Calculated properties

r2SCAN run on Y3(BO3)S3 [P-1] finished: electron density of states mass = 1.1 m_e, effective density of conduction states at 300 K = 3e+19 per cm³, distance to the next conduction band = 0.47 eV, hole mass = 1.1 m_e, hole density of states mass = 1.2 m_e, effective density of valence states at 300 K = 3.4e+19 per cm³
r²SCAN+rVV10 run on C10H10Br2Cl4CoN2 [P-1] finished: mean Bader charge (N) = -1.35 e, mean Bader charge (H) = 0.22 e, mean Bader charge (Co) = 1.16 e, mean Bader charge (C) = 0.21 e, mean Bader charge (Br) = 0.00 e, mean Bader charge (Cl) = -0.69 e